{"formula": "K3Mg4Ga4(NO)F24·H2O", "sg": "P1", "xc": "r2SCAN", "calculated density [g/cm^3]": 3.04, "E_hull (compound itself excluded from the hull) [meV atom⁻¹]": 28, "energy of cohesion [eV/atom]": 4.34}
{"formula": "SrCoPd", "sg": "P4mm", "xc": "r2SCAN", "mean atomic volume [Å³/atom]": 20.4}
{"formula": "Fe9Ti3O16", "sg": "P1", "xc": "r2SCAN+U", "net spin moment [Bohr magnetons per atom]": 1.00}
{"formula": "Cr5CoGa3", "sg": "I4mm", "xc": "PBEsol", "B0 [GPa]": 185}